DFT results

crystal  symmetry  system  method  remark  result
MgCdZnTe3  Imm2  -  HISS+SOC  -  calculated smallest direct gap 2.220 eV
CdY2Ag  P4/mmm  -  LDA  -  density of states within about 0.2 eV of the Fermi level 1.021 states/eV per atom; mean Fermi velocity 2.728 10⁵ m/s
PbTa2O6  C2/m  -  r2SCAN  -  elastic Debye temperature 329.1 K
ScTiRuFe  F-43m  -  r2SCAN  doubtful  density of states within about 0.2 eV of the Fermi level 0.855 states/eV per atom; mean Fermi velocity 3.472 10⁵ m/s; spin polarisation near the Fermi level -61.83 %; largest spin moment on one atom 1.741 μB
CsAgTe  P6_3/mmc  -  LDA+SOC  -  calculated smallest direct gap 0.249 eV
Au2Al3  P-3m1  on the lattice of Pt2Al3  r2SCAN  -  mean distance to the nearest neighbour 2.472 Å; mean distance from the Au site to its 11 nearest neighbours 2.746 Å
Y2Se3  P21/m  -  PBEsol  without LO-TO splitting  top optical phonon 227 cm-1
LiBa2CuO4  P4/mmm  -  r2SCAN  -  highest zone-centre vibration of the computed cell 546.1 cm⁻¹
Sc2GeN  P6_3/mmc  -  MS-PBEl  -  volume 15.7 Å³/atom
Hf4ZnN2S  P-6m2  -  HISS  -  calculated band gap 0.00 eV
Ru2Al3  P-3m1  -  RPA@r2SCAN  -  energy of formation -0.42 eV/atom
MgAg3  P6_3/mmc  on the lattice of PdAg3  r2SCAN  -  mean distance to the nearest neighbour 2.860 Å; mean distance from the Mg site to its 12 nearest neighbours 2.864 Å